DFT results

Compound	Case	Functional	Remark	Intensity-weighted centroid of the harmonic frequencies [cm-1]
amorphous SiO2 with 4.1 OH/nm²	band of the umbrella of CH3 bonded to N (2 modes per cell) at the reacting site after the step O-H* + SiMe3(NMe2) → O-SiMe2(NMe2)* + CH4, 1.5 nm² supercell	DFT-PBEsol	such values missed their lab check in r2SCAN+rVV10; one small patch, and a learned potential made the glass; the product may have lower forms	1379
Si(100)-(2×1), with one NH2 and one H on each dimer, and every NH2 on the same side of the row	band of the symmetric N-H stretch of NH2 bonded to Si (3 modes per cell) at the reacting site before the step N-H* + SiMe3(NMe2) → N-SiMe3* + HNMe2, 1.2 nm² cell	rev-vdW-DF2	-	3368